When BaMgAs₂ (I4/mmm) is calculated with r²SCAN+rVV10, the Fermi-level density of states is 0.20 per eV per atom.

We ran DFT-r2SCAN on YCo₆P₄ (P-6m2) and found that its Fermi-level density of states is 0.31 per eV per atom.

We ran DFT-r2SCAN on NdNiIn (P-62m) and found that its Fermi-level density of states is 0.95 per eV per atom.

We ran DFT-r2SCAN on TiFe2Pd9 (P4/mmm) and found that its Fermi-level density of states is 0.41 per eV per atom.

When NaCrAsO (Pmma) is calculated with DFT-r2SCAN, the Fermi-level density of states is 0.32 per eV per atom.

We ran DFT-r2SCAN on YIrSi (Pnma) and found that its Fermi-level density of states is 0.33 per eV per atom.

We ran r²SCAN+rVV10 on YSc₄Sb₅ (Immm) and found that its Fermi-level density of states is 0.14 per eV per atom.

When HfCo₃B (Pm-3m) is calculated with DFT-r2SCAN, the Fermi-level density of states is 0.25 per eV per atom.

When ScMg₄Ga₅ (P4/mmm) is calculated with DFT-r2SCAN, the Fermi-level density of states is 0.38 per eV per atom.

When BaNi₆Al₁₂ (R-3m) is calculated with DFT-r2SCAN, the Fermi-level density of states is 0.24 per eV per atom.

When Sr₃Ni₂O₆ (I4/mmm) is calculated with r²SCAN+U, the Fermi-level density of states is 0.28 per eV per atom.

We ran DFT-r2SCAN on SrAg₂GaSn (I4mm) and found that its Fermi-level density of states is 0.41 per eV per atom.

We ran DFT-r2SCAN on CoRhPd₄ (C2/m) and found that its Fermi-level density of states is 0.88 per eV per atom.

We ran DFT-r2SCAN on SrRhAs₂ (Cmcm) and found that its Fermi-level density of states is 0.54 per eV per atom.

When CaBi(AsO₄)₂ (I-4) is calculated with DFT-r2SCAN, the Fermi-level density of states is 0.45 per eV per atom.

We ran DFT-r2SCAN on Na₂Hf₂ZrS₆ (C2/m) and found that its Fermi-level density of states is 0.34 per eV per atom.